| compound | space group | system | method | remark | result |
|---|---|---|---|---|---|
| InSiP | Imm2 | - | r2SCAN+rVV10 | - | r2SCAN Boltzmann-transport lattice thermal conductivity κl along the best-conducting direction at 300 K 37.03 W/mK |
| AgCuHgSiS4 | I-4 | temperature: 300 | r2SCAN+rVV10 | - | r2SCAN Boltzmann-transport lattice thermal conductivity κl along the best-conducting direction at 300 K 0.57 W/mK; isotopically pure average lattice thermal conductivity at 300 K (r2SCAN, BTE) 0.53 W/mK; τ_4ph⁻¹/τ_tot⁻¹ for heat-carrying modes (r2SCAN-BTE, T = 300 K) 33.7 %; κ-weighted median phonon MFP (r2SCAN, BTE, 300 K) 4.3 nm; BTE-calculated LTC along the a axis at 300 K using r2SCAN 0.57 W/mK; phonon thermal conductivity along b at 300 K from r²SCAN Boltzmann transport calculations 0.57 W/mK |
| pyrite-type zinc diselenide | - | - | r2SCAN+rVV10 | - | r2SCAN Boltzmann-transport lattice thermal conductivity κl along the best-conducting direction at 300 K 1.67 W/mK |
| LiCuO (lithium copper oxide) | I4/mmm, No. 139 | - | DFT-r2SCAN | - | r2SCAN Boltzmann-transport lattice thermal conductivity κl along the best-conducting direction at 300 K 8.23 W/mK |
| LiInS2 | Pna21 | - | DFT-r2SCAN | - | r2SCAN Boltzmann-transport lattice thermal conductivity κl along the best-conducting direction at 300 K 7.25 W/mK |
| LiAlSi (lithium aluminum silicide) | F-43m, No. 216 | - | DFT-r2SCAN | - | r2SCAN Boltzmann-transport lattice thermal conductivity κl along the best-conducting direction at 300 K 4.58 W/mK |
| dmitryivanovite (monocalcium aluminate) | - | temperature: 300 | DFT-r2SCAN | - | r2SCAN Boltzmann-transport lattice thermal conductivity κl along the best-conducting direction at 300 K 2.92 W/mK; τ_4ph⁻¹/τ_tot⁻¹ for heat-carrying modes (r2SCAN-BTE, T = 300 K) 11.9 %; κ-weighted median phonon MFP (r2SCAN, BTE, 300 K) 16.3 nm |
| CuPt-ordered InGaP2 | R3m | - | DFT-r2SCAN | - | r2SCAN Boltzmann-transport lattice thermal conductivity κl along the best-conducting direction at 300 K 45.66 W/mK; r2SCAN isotope effect P = (κ_pure − κ_nat)/κ_nat on the lattice thermal conductivity at 300 K 2.66 % |
| lithium aluminum telluride | I-42d, No. 122 | - | DFT-r2SCAN | - | r2SCAN Boltzmann-transport lattice thermal conductivity κl along the best-conducting direction at 300 K 8.62 W/mK |
| cristobalite-type boron phosphate | I-4, No. 82 | - | DFT-r2SCAN | - | r2SCAN Boltzmann-transport lattice thermal conductivity κl along the best-conducting direction at 300 K 55.01 W/mK |
| Cd₂OS | I-42d, No. 122 | - | DFT-r2SCAN | - | r2SCAN Boltzmann-transport lattice thermal conductivity κl along the best-conducting direction at 300 K 5.33 W/mK |
| Sr₃MoN₄ (strontium molybdenum nitride) | C2/c, No. 15 | - | DFT-r2SCAN | - | r2SCAN Boltzmann-transport lattice thermal conductivity κl along the best-conducting direction at 300 K 2.09 W/mK |
| Cs₃SnTe₃ (cesium tin telluride) | C2/c, No. 15 | - | r2SCAN+rVV10 | - | r2SCAN Boltzmann-transport lattice thermal conductivity κl along the best-conducting direction at 300 K 0.34 W/mK |
| ordered Mg₀.₇₅Zn₀.₂₅O | Pm-3m, No. 221 | - | DFT-r2SCAN | - | r2SCAN Boltzmann-transport lattice thermal conductivity κl along the best-conducting direction at 300 K 23.15 W/mK |
| 2H-SnS2 | P-3m1 | - | r2SCAN+rVV10 | - | r2SCAN Boltzmann-transport lattice thermal conductivity κl along the best-conducting direction at 300 K 16.14 W/mK |
| Al₄As₂O₉ | Pbam, No. 55 | - | DFT-r2SCAN | - | r2SCAN Boltzmann-transport lattice thermal conductivity κl along the best-conducting direction at 300 K 21.44 W/mK |
| Mg₃Se₂S | Cc, No. 9 | - | DFT-r2SCAN | - | r2SCAN Boltzmann-transport lattice thermal conductivity κl along the best-conducting direction at 300 K 14.12 W/mK |
| Rb₂K₁₂Se₇ (rubidium potassium selenide) | R-3, No. 148 | temperature: 300 | DFT-r2SCAN | - | r2SCAN Boltzmann-transport lattice thermal conductivity κl along the best-conducting direction at 300 K 1.57 W/mK; isotopically pure average lattice thermal conductivity at 300 K (r2SCAN, BTE) 1.57 W/mK; τ_4ph⁻¹/τ_tot⁻¹ for heat-carrying modes (r2SCAN-BTE, T = 300 K) 9.3 %; κ-weighted median phonon MFP (r2SCAN, BTE, 300 K) 32.8 nm; BTE-calculated LTC along the a axis at 300 K using r2SCAN 1.56 W/mK; phonon thermal conductivity along b at 300 K from r²SCAN Boltzmann transport calculations 1.56 W/mK |
| V2SiO5 | P-1 | temperature: 300, grain: 20 | DFT-r2SCAN | without scattering by spins | r2SCAN Boltzmann-transport lattice thermal conductivity κl along the best-conducting direction at 300 K 14.62 W/mK; isotopically pure average lattice thermal conductivity at 300 K (r2SCAN, BTE) 13.31 W/mK; BTE-calculated LTC along the a axis at 300 K using r2SCAN 12.31 W/mK; phonon thermal conductivity along b at 300 K from r²SCAN Boltzmann transport calculations 14.34 W/mK; lattice thermal conductivity κL in the c direction at 300 K from the phonon BTE with the r2SCAN functional 13.41 W/mK |
| Cu₃NbTe₂Se₂ | Cmm2, No. 35 | - | r2SCAN+rVV10 | - | r2SCAN Boltzmann-transport lattice thermal conductivity κl along the best-conducting direction at 300 K 5.52 W/mK |
| Sr₃Sn₂O₇ (strontium tin oxide) | Cmc2₁, No. 36 | - | DFT-r2SCAN | - | r2SCAN Boltzmann-transport lattice thermal conductivity κl along the best-conducting direction at 300 K 2.78 W/mK |
| scandium sesquisulfide | R-3, No. 148 | - | r2SCAN+rVV10 | - | r2SCAN Boltzmann-transport lattice thermal conductivity κl along the best-conducting direction at 300 K 5.54 W/mK |
| LaSiBO5 | P31 | - | DFT-r2SCAN | - | r2SCAN Boltzmann-transport lattice thermal conductivity κl along the best-conducting direction at 300 K 5.30 W/mK |
| ZnIn₄P₄S | R3m, No. 160 | - | r2SCAN+rVV10 | - | r2SCAN Boltzmann-transport lattice thermal conductivity κl along the best-conducting direction at 300 K 12.68 W/mK |